[r2SCAN+rVV10] trigonal BiRhRuO6 [P-31m, No. 162]: mass per unit volume = 7.49 g/cm^3, signed distance to the hull of all other phases (positive above) = 55 meV atom⁻¹, crystal binding energy relative to isolated atoms = 4.69 eV/atom, Fermi-level density of states = 0.32 per eV per atom